Simulation summary

| Compound | Space group | Method | Remark | Formation energy [eV per atom] |
|---|---|---|---|---|
| Li3NbS4 | P-43m | r²SCAN | - | -1.32 |
| Y3Sc2Ga2N7 | I4/mmm | SevenNet-l3i5 (machine-learned potential) | - | -1.20 |
| ordered Ti2Si0.5Sn0.5 | C2/m | r²SCAN | - | -0.41 |
| Na2YScSe4 | P2/m | HSE | - | -1.86 |
| CrAg3Se4 | P-43m | r²SCAN | - | -0.21 |
| Sc2S2Se | Immm | r²SCAN | - | -2.14 |
| Hf3FeRh2 | P4/mmm | LAK | doubtful: it includes the strain energy of another functional's geometry | -0.59 |
| KScSe2 | R-3m | WC | - | -1.75 |
| Na4AgF4Br | Cm | DFT-LDA | - | -2.23 |
| SrPbBr3Cl | Pmm2 | r²SCAN | - | -1.91 |
| Bi3InSe6 | R3m | HSE06+D3(BJ) | - | -0.47 |
| Ti4AlAsN2 | P-6m2 | MS-B86bl | - | -1.18 |
| W2IrCo | P4/mmm | PET-OMat-S (machine-learned potential) | - | -0.09 |
| MgRuAs | P4/nmm | r²SCAN | - | -0.46 |
| MnCo4Ga3 | R-3m | r²SCAN+rVV10 | - | -0.25 |
| Co2Ni2AsP | Imma | MACE-MPA-0 (machine-learned potential) | - | -0.36 |